DFT results

monoclinic (P21/c) HfO2 with Ce on 6.25% of the cation sites, clamped to the polar phase's (001) plane at -3% biaxial strain, in its own lowest orientation, one quasi-random Hf30Ce2O64 cell; r2SCAN+rVV10; mean Bader charge on Ce atoms: 2.40 e; mean Bader charge on Hf atoms: 2.71 e; mean Bader charge on O atoms: -1.35 e